Computed values

Formula; Case; Method; Remark; System potential energy measured from that of the unperturbed target and the free projectile [eV]
hydrogen-terminated silicon (100) in the 2×1 reconstruction (one H at each end of every dimer); one impact of a neutral 15 eV Ar atom, normal incidence, impact parameter 1.92 Å to Si (1.2 Å below the top) and 0.14 Å to another Si (2.5 Å below the top), slab at 0 K, at the instant of peak force on the projectile; r2SCAN; "not checked against measurements; one trajectory, not a mean"; 9.21